| compound | space group | method | result |
|---|---|---|---|
| Ti₂PtSi₂ | P4/mbm, #127 | r2SCAN | nearest neighbours (Si–Si) 2.31 Å; nearest neighbours (Pt–Si) 2.42 Å; nearest neighbours (Ti–Si) 2.60 Å |
| Li₂RaP₂ | I4/mmm, #139 | r2SCAN | mean electron mass 0.46 m_e |